Computed values

Calculations on AlP (F-43m) with Zn on 6.25% of the Al sites (1.5×10²¹ cm⁻³) (periodic array of neutral dopants, at the undoped r2SCAN lattice, site symmetry -43m) with r2SCAN (remark: not checked against measurements) yield an average Zn nearest-neighbor distance of 2.374 Å, a Zn off-centering distance of 0.00 Å and a mean nearest-neighbour distance at the substitution site in the pristine host of 2.372 Å.